First-principles data

4H-silicon carbide [P63mc], substitutional vanadium impurity at the silicon site paired with a substitutional sulfur impurity at the carbon site, 4H polytype, charge +1, C3v symmetry, atom: the defect's S, with 3 Si and 1 V as neighbours; PBEsol at r2SCAN's lattice; highest local vibrational mode (LVM) frequency with only this atom allowed to move 392 cm⁻¹